Simulation summary

iron hafnium oxide (Fe2HfO4) [Fd-3m, cubic]
functional: DFT-PBE
mean atomic volume: 12.1 Å³ per atom

Hf4AuZn [C2/m], (100) surface, 17.0 Å film
functional: DFT-PBEsol
surface energy: 2.76 J m-2

4H-germanium, (0001) surface, H-terminated 6.7 Å slab
functional: DFT-PBE
ionisation energy: 4.67 eV

cadmium mercury zinc sulfide (CdHgZn2S4) [Cm, monoclinic]
functional: DFT (r2SCAN)
remark: doubtful: it includes the strain energy of another functional's geometry
enthalpy of formation: -0.70 eV/atom

AlN [F-43m], (110) surface, 10.9 Å film
functional: DFT (LDA)
computed bandgap: 2.53 eV
experiment: bulk AlN (zincblende, F-43m): band gap 5.4 eV (indirect)

NiAs-type ferrous telluride, (10-10) surface, d_slab = 3.6 Å
functional: DFT-PBE
mean nearest-neighbour (NN) spacing: 2.617 Å
film thickness (nucleus to nucleus): 2.422 Å
minimum interatomic distance: 2.531 Å

elemental potassium (K) [Im-3m, cubic], (111) surface, d_slab = 7.6 Å
functional: DFT (r2SCAN)
remark: doubtful: it includes the strain energy of another functional's geometry
surface energy: 0.15 J m-2
experiment: K (Im-3m): mean surface energy 0.12 J/m²

platinum telluride (PtTe) [R-3m, rhombohedral], substitutional Sb impurity at the Te site, x_Sb = 25%
functional: rSCAN
density of states within about 0.4 eV of the Fermi energy: 0.467 states/eV per atom